In4Al3P6As (space group Cm)
functional: PET-MAD-S 1.6 (machine-learned potential)
compression modulus: 69 GPa